DFT results

According to DFT (PBEsol), BaFeCuGa₅ (C2/m) has a mean separation ⟨d⟩ between iron and its 7 closest neighbors of 2.432 Å and a mean separation ⟨d⟩ between copper and its 7 closest neighbors of 2.523 Å.

According to DFT (PBEsol), FeCo2PdB4 (P-1) has a mean separation ⟨d⟩ between iron and its 7 closest neighbors of 2.135 Å.